First-principles data

Within GAM, Ba2Mg2AsPO (space group Cmcm, No. 63) is found to have a formation energy of -0.94 eV per atom.
A sheet of V2Sn2S5Se3 (space group Cm, No. 8) (2L) was studied in r²SCAN+D3(BJ), where its calculated band gap equals 0.00 eV.
Within r2SCAN, PdPtSi2 (space group Pmn21) is found to have a density of 9.951 g/cm³, a mean distance to the nearest neighbour of 2.422 Å, a lattice constant a of 3.562 Å, a lattice constant b of 5.575 Å, a lattice constant c of 6.011 Å and a mean distance from Pt to its 10 nearest neighbours of 2.667 Å.
ZrHf2Se3S3 (space group Cm, No. 8) was studied in r²SCAN+D3(BJ), where its density equals 6.025 g/cm³, its mean distance to the nearest neighbour equals 2.575 Å, its lattice constant a equals 6.400 Å, its lattice constant b equals 11.09 Å, its lattice constant c equals 6.069 Å and its β of the conventional cell equals 90.68 °.
The Ge_Ga defect in HfCoNiGa (space group F-43m, No. 216) (1 out of 8) was studied in r2SCAN, where its lattice constant a equals 6.044 Å, its mean distance from the doped site to its 8 nearest neighbours equals 2.609 Å and its change in volume per atom equals 0.047 %.
Mg3Cd5Te8 (space group Pm, No. 6) was studied in r2SCAN, where its calculated widest gap near the Fermi level equals 1.682 eV and its calculated gap between filled and empty levels equals 1.682 eV.
Within r2SCAN, V3NiIr2 (space group C2/m) is found to have a density of states within about 0.4 eV of the Fermi level of 0.874 states/eV per atom and an energy of mixing from VIr and VNi in the P4/mmm structure of -36.10 meV/atom.
The Cu_In defect in wolframite-type indium vanadate (1 out of 4) was studied in LDA, where its net spin moment of the cell equals 1.997 μB and its largest spin moment on one atom equals 0.761 μB.
A neutral F interstitial in RaMn2O3 (space group C2/m) (36-atom cell, from the pure elements) was studied in r2SCAN, where its formation energy equals -3.01 eV.
Within r²SCAN+D3(BJ), As substituting for Se (site 5 of 5) in Hf4ZrS5Se5 (space group Cm) (1 in 10) is found to have a lattice constant a of 13.61 Å, a lattice constant b of 3.673 Å, a lattice constant c of 14.20 Å, a mean distance from the doped site to its 3 nearest neighbours of 2.686 Å and a change in volume per atom of -0.961 %.
A (110)-oriented surface of Fe3Co2Ni (space group P4mm, No. 99) (thickness t = 5.2 Å) was studied in HSE06, where its work function equals 4.28 eV.
6R-tantalum diselenide was studied in r²SCAN+rVV10, where its density of states within about 0.4 eV of the Fermi level equals 0.530 states/eV per atom.
Nb2TaMo2W4 (space group C2/m, No. 12) was studied in PBEsol, where its density of states within about 0.4 eV of the Fermi level equals 0.476 states/eV per atom and its energy of mixing from Nb2TaW6 and Nb2TaMo6 in the C2/m structure equals -0.371 meV/atom.
A (110)-oriented surface of Sc4RhGa3 (space group P4/mmm, No. 123) (thickness t = 9.3 Å) was studied in PBEsol, where its density of states within about 0.2 eV of the Fermi level equals 0.710 states/eV per atom.
Cd2Hg2S3Se (space group Pm) was studied in PBEsol, where its volume equals 26.0 Å³ per atom.
A (110)-oriented surface of TiW (space group Cmme, No. 67) (thickness t = 6.4 Å) was studied in PBEsol, where its work function equals 3.90 eV.
Within LDA, the F_Cl defect (site 3 of 3) in rhenium trichloride (ReCl3) (space group R-3m, No. 166) (1 out of 18) is found to have a calculated widest gap near the Fermi level of 0.917 eV and a calculated gap between filled and empty levels of 0.917 eV.
Within HSEsol, YZnSn2 (space group P4/nmm, No. 129) is found to have a calculated band gap of 0.00 eV.
Within PET-OMat-S (machine-learned potential), the N_i^{0} defect in Hf2MoGa5 (space group I4/mmm, No. 139) (32-site supercell, all Δμ = 0 relative to the elemental phases) is found to have a formation energy of 0.14 eV.
Zr6IrBi2 (space group P-62m, No. 189) was studied in r2SCAN, where its density of states within about 0.4 eV of the Fermi level equals 0.744 states/eV per atom.
Within mBEEF, the Na_Ca defect (12-fold site) in Ca3Pd9B2Sn (space group P-3m1, No. 164) (1 out of 6) is found to have a density of states within about 0.4 eV of the Fermi level of 0.319 states/eV per atom.
Within HSE06, a (001)-oriented surface of TiNb2Si6 (space group C222, No. 21) (thickness t = 13.1 Å) (remark: doubtful: it includes the strain energy of another functional's geometry) is found to have a surface energy of 2.57 J/m².
The Al_Ga defect in In5GaTeSe5 (space group P3m1, No. 156) (1 out of 4) was studied in r²SCAN+D3(BJ), where its lattice constant a equals 4.029 Å, its lattice constant c equals 25.31 Å, its mean distance from the doped site to its 4 nearest neighbours equals 2.540 Å and its change in volume per atom equals 0.065 %.
Within r2SCAN, a (0001) film of Mg3Bi2 (about 14 Å thick, with As for the outermost Bi) is found to have an ionization potential of 5.58 eV.